DFT results

| Crystal | Symmetry | Functional | Result |
|---|---|---|---|
| Y$_{3}$Ni$_{4}$B$_{4}$C$_{3}$ | I4/mmm, tetragonal | r²SCAN | theoretical density 6.01 g/cm³; energy relative to competing phases 1 meV/atom; E$_{coh}$ 6.20 eV atom⁻¹; total density of states (TDOS) at E$_{F}$ 0.29 per eV per atom |
| KNbCl$_{6}$ | C2/c, monoclinic | r²SCAN+rVV10 | theoretical density 2.77 g/cm³; energy relative to competing phases -22 meV/atom; E$_{coh}$ 3.74 eV atom⁻¹ |